At the HSE06 with spin-orbit coupling where it matters, at 300 K level, MgZnS2 (Pna21) shows a density-of-states mass of the electrons in HSE06 of 0.24 mₑ.
At the HSE06 with spin-orbit coupling where it matters, at 300 K level, ordered ZnTe0.5Se0.5 (R3m, rhombohedral) shows a density-of-states mass of the electrons in HSE06 of 0.14 mₑ.
According to HSE06 with spin-orbit coupling where it matters, at 300 K, Mg3Ga2Se6 (C2) (carriers: electrons) has a density-of-states mass of the electrons in HSE06 of 0.20 mₑ.
At the HSE06 with spin-orbit coupling where it matters, at 300 K level, Ba3Ga4O9 (P-1, triclinic) shows a density-of-states mass of the electrons in HSE06 of 0.39 mₑ.
At the HSE06 with spin-orbit coupling where it matters, at 300 K level, chalcopyrite MgSnP2 shows a density-of-states mass of the electrons in HSE06 of 0.17 mₑ.
According to HSE06 with spin-orbit coupling where it matters, at 300 K, In7GaP8 (F-43m) has a density-of-states mass of the electrons in HSE06 of 0.10 mₑ.